Calculated properties

With r2SCAN+D3(BJ), we obtain for Ga₂STe₂ (C2/m, no. 12) an enthalpy of formation of -0.5 eV atom⁻¹. With r2SCAN+rVV10, we obtain for Y₈Fe₂InGa₅ (I4/mmm, no. 139) an enthalpy of formation of -0.5 eV atom⁻¹. Calculations on CaBe2Ge2-type LaPt₂Ge₂ with PET-OMat-S (machine-learned potential) yield an enthalpy of formation of -1.0 eV atom⁻¹. With WC, we obtain for Sr₂Ni₃ZnGa₄ (P4̄m2, no. 115) (remark: doubtful: it includes the strain energy of another functional's geometry) an enthalpy of formation of -0.4 eV atom⁻¹. With OFR2, we obtain for WMoRuCo (Pmm2, no. 25) an enthalpy of formation of 0.1 eV atom⁻¹. Calculations on Hf₄Ni₃ (P6/mmm, no. 191) with PBEsol yield an enthalpy of formation of -0.3 eV atom⁻¹. With r2SCAN+rVV10, we obtain for LiLuRhSb (F4̄3m, no. 216) an enthalpy of formation of -0.9 eV atom⁻¹. Calculations on CH₃I (P2₁/c, no. 14) with LDA (remark: doubtful: it includes the strain energy of another functional's geometry) yield an enthalpy of formation of -0.2 eV atom⁻¹. Calculations on HfFe₄Zr (F4̄3m, no. 216) with LDA (remark: doubtful) yield an enthalpy of formation of -0.4 eV atom⁻¹. With RPA@r2SCAN, we obtain for Nb2SiC (P63/mmc) an enthalpy of formation of -0.6 eV atom⁻¹. With PBEsol, we obtain for TiMo₅Al₂ (P4̄m2, no. 115) an enthalpy of formation of -0.3 eV atom⁻¹. With RPA@r2SCAN, we obtain for CrV3 (P4/nmm) (remark: doubtful: it includes the strain energy of another functional's geometry) an enthalpy of formation of 0.0 eV atom⁻¹. Calculations on Y6As2P3Te (C2/m) with HSE06 yield an enthalpy of formation of -1.8 eV atom⁻¹. Calculations on Hf₈Ni₄As₃P (Cm, no. 8) with LDA (remark: doubtful: it includes the strain energy of another functional's geometry) yield an enthalpy of formation of -0.9 eV atom⁻¹. Calculations on Gd₃Te₂F₄ (I4/mmm, no. 139) with r²SCAN yield an enthalpy of formation of -3.1 eV atom⁻¹. Calculations on In₅As₂Sb₃ (Imm2, no. 44) with r2SCAN+D4 (remark: doubtful: it includes the strain energy of another functional's geometry) yield an enthalpy of formation of -0.3 eV atom⁻¹. With LDA, we obtain for In₄Te₂SeS (R3m, no. 160) an enthalpy of formation of -0.4 eV atom⁻¹. Calculations on Ta₂Ni₃ (P4/nmm, no. 129) with OFR2 (remark: doubtful: it includes the strain energy of another functional's geometry) yield an enthalpy of formation of -0.3 eV atom⁻¹. With HSE06, we obtain for Hg₃Cd₂S₅ (R3̄m, no. 166) (remark: doubtful: it includes the strain energy of another functional's geometry) an enthalpy of formation of -0.2 eV atom⁻¹. With PBEsol, we obtain for Hf3C2 (P4/mbm) an enthalpy of formation of -0.4 eV atom⁻¹. With r²SCAN, we obtain for Ir₇Ga (Fm3̄m, no. 225) an enthalpy of formation of -0.1 eV atom⁻¹. Calculations on Pb₅Se₄Te (Immm, no. 71) with PET-OMat-S (machine-learned potential) yield an enthalpy of formation of -0.5 eV atom⁻¹. With r²SCAN, we obtain for CdHg₃S₄ (P4̄3m, no. 215) an enthalpy of formation of -0.4 eV atom⁻¹. With r²SCAN, we obtain for MnFe₃Co₂Pt₄ (Pmm2, no. 25) an enthalpy of formation of -0.2 eV atom⁻¹.